crystal; system; method; remark; wavefunction weight on layer 2 from the bottom at the conduction band edge E_c [%]; wavefunction weight on layer 3 from the bottom at the conduction band edge E_c [%]
AbA CaC AcA configuration of a MoS2/WS2/MoS2 heterostack (bottom → top); atomic planes listed from the bottom, A/B/C for anions, layers strained to share one in-plane unit cell; rev-vdW-DF2 with spin-orbit coupling; not checked against measurements; 42; 35
a 3-layer stack of GaSe in AbbA BccB CaaC stacking; sites lettered from the bottom, anions in capitals; HSE06 on r2SCAN+rVV10 geometries; not checked against measurements; 41; 28